DFT results

With DD-RSH-CAM, we obtain for NaScAg2Cl6 [R3, #146] (under 6 GPa pressure) a calculated smallest valence-to-conduction band gap at the same k-point of 6.136 eV.

With evGW0@PBEsol, we obtain for ordered NaAl0.25Ga0.75O2 [P1, #1] a calculated smallest valence-to-conduction band gap at the same k-point of 5.913 eV.